DFT results

InY4Se3 (Cmmm) by r²SCAN+rVV10 -> avg. Bader vol. (In) 38.1 Å3, avg. Bader vol. (Y) 16.6 Å3, avg. Bader vol. (Se) 32.4 Å3
VCr5Ir6 (Immm) by r²SCAN -> stiffness coefficient c11 337 GPa, stiffness coefficient c12 197 GPa, stiffness coefficient c13 162 GPa, stiffness coefficient c22 356 GPa, stiffness coefficient c23 191 GPa, stiffness coefficient c33 364 GPa
CaMg6Ga (Amm2) by r²SCAN -> N(E_F) 0.41 per eV per atom
In8PtSc2 (P4/mmm) by r²SCAN -> bare Drude plasma energy 4.78 eV, smallest eigenvalue of the unscreened plasma frequency tensor 3.32 eV, lowest plasmon energy ħω_pl 12.19 eV, localised surface plasmon Q factor (−ε_1/ε_2) for 633 nm light 0.29, solar-weighted absorptance of an optically thick sample 34 %, visible light transmission (VLT) through a 10 nm film 17 %